calcium copper gallium germanide (CaCuGaGe2) in I-4m2 was studied in DFT-r2SCAN, where its atomic volume equals 18.7 Å³ per atom.